Simulation summary

formula; space group; theory; zero-frequency electronic refractive index; high-frequency dielectric constant ε∞; index of refraction at 589 nm; static electronic birefringence; birefringence Δn at 589 nm; Abbe value
CsGeH3; Pnma, #62; r2SCAN shifted to the HSE06 gap; 1.83; 3.36; 1.91; 0.023; 0.025; 14